Simulation summary

[r²SCAN+rVV10] EtOH adsorbed on bare Mo(110), coverage 0.89 per nm², intact: shortest O_ads–Mo_surf bond distance = 2.36 Å, largest adsorption-induced change in C-O bond length = 0.049 Å, largest adsorption-induced change in O-H bond length = 0.014 Å